rev-vdW-DF2 run on hexagonal Ta3Te4 (No. 176), element: Tl finished: average binding energy E_b of Tl inserted into the lattice voids = 0.15 eV, volumetric strain ΔV/V_0 due to filling with Tl = 1.1 %, thallium uptake in atoms per formula unit = 0.5, ΔE vs. competing phases (Tl-filled host) = 56 meV atom⁻¹